Calculated properties

hybrid DFT (HSE06) run on monoclinic AgBSe2 (Cc, #9), P = 4 GPa finished: volume per atom = 20.3 Å^3/atom
DFT (PBEsol) run on Mg2SSe (I-42d) finished: volume per atom = 24.3 Å^3/atom
DFT (r2SCAN) run on full-Heusler Ba2AuSb, biaxial ε∥ = +3%, (001) plane finished: volume per atom = 36.9 Å^3/atom
DFT (r2SCAN) run on orthorhombic Nb4C3N (Cmmm, #65) finished: volume per atom = 11.2 Å^3/atom
TM run on cubic Ca3Y (Pm-3m, #221) finished: volume per atom = 38.7 Å^3/atom
DFT-LDA run on rhombohedral magnesium carbodiimide (R-3m, #166), P = 4 GPa finished: volume per atom = 10.2 Å^3/atom
HSE06+D3(BJ) run on triclinic TiAuCl6 (P-1, #2) finished: volume per atom = 23.1 Å^3/atom
PET-OMat-S (machine-learned potential) run on Mg2SeTe (I-42d), +1.5% biaxial strain in the (100) plane finished: volume per atom = 30.8 Å^3/atom
DFT (PBEsol) run on Ga4Al2As5Sb (P3m1) finished: volume per atom = 23.7 Å^3/atom
CHGNet 0.3.0+D3(BJ) (machine-learned potential) run on tetragonal K2Ba2BiSb (P-4m2, #115), biaxial ε∥ = -0.75%, (100) plane finished: volume per atom = 46.0 Å^3/atom
PET-OMat-S (machine-learned potential) run on orthorhombic MoRhCu (Imm2, #44) finished: volume per atom = 13.8 Å^3/atom
EAM (force field) run on tetragonal Ti3AuAl2 (P4/mmm, #123) finished: volume per atom = 17.7 Å^3/atom
SevenNet-0 (machine-learned potential) run on Ag4HClBr2 (P2/m) finished: volume per atom = 20.8 Å^3/atom
DFT (r2SCAN) run on tetragonal RuAl2 (I4/mmm, #139), -0.75% axial strain in the [110] direction finished: volume per atom = 13.7 Å^3/atom
vdW-DF3-opt1 run on orthorhombic K2CaCdBiSb (I212121, #24) finished: volume per atom = 33.9 Å^3/atom
DFT (PBEsol) run on cubic Ta3In (Pm-3n, #223) finished: volume per atom = 18.2 Å^3/atom
DFT (r2SCAN) run on tetragonal NaCuHgSiS4 (I-4, #82) finished: volume per atom = 21.5 Å^3/atom
r²SCAN+SOC run on cubic Sc5AgS8 (F-43m, #216) finished: volume per atom = 22.1 Å^3/atom
DFT (r2SCAN) run on tetragonal Co2NiAl (P4/mmm, #123), -3% axial strain in the [110] direction finished: volume per atom = 11.1 Å^3/atom
DFT (r2SCAN) run on rhombohedral Ga2Al2BN5 (R3m, #160) finished: volume per atom = 9.9 Å^3/atom
DFT (PBEsol) run on monoclinic Ag3In2GaO6 (C2/m, #12) finished: volume per atom = 13.7 Å^3/atom
hybrid DFT (HSE06) run on orthorhombic lanthanum yttriate (Imma, #74) finished: volume per atom = 15.4 Å^3/atom
DFT (PBEsol) run on rhombohedral ordered Rb0.8K0.2H (R-3m, #166), biaxial ε∥ = -1%, (0001) plane finished: volume per atom = 24.8 Å^3/atom
WC run on cubic Na3TeF (Pm-3m, #221), biaxial ε∥ = -2.4%, (001) plane finished: volume per atom = 19.9 Å^3/atom